Calculated properties

Mo₂FeB₂ in #127 (uniaxial [100] strain of -1%) was studied in DFT (PBEsol), where its DOS within ~0.2 eV of E_F equals 0.538 states/eV per atom, its spin polarization near the Fermi level equals -34.26 %, its largest local magnetic moment (spin contribution) equals 1.567 μ_B, its strain energy equals 1.139 meV/atom and its applied uniaxial stress (σ > 0 for tension) equals -3.602 GPa.
Ba2SrZr3O9 in P-3m1 was studied in rigid-ion Morse (force field), where its mean atomic volume equals 15 Å³/atom.
K₂AgF₄ in #139 ((110) in-plane biaxial strain of -1.5%) was studied in DFT (r2SCAN), where its DOS within ~0.2 eV of E_F equals 0.381 states/eV per atom, its strain energy equals 1.593 meV/atom and its average in-plane normal stress (+ tensile, − compressive) equals -0.757 GPa.
K2TiCl6 in P21/c (on the lattice of K2SnCl6) was studied in HSEsol, where its calculated band gap E_g equals 3.6 eV.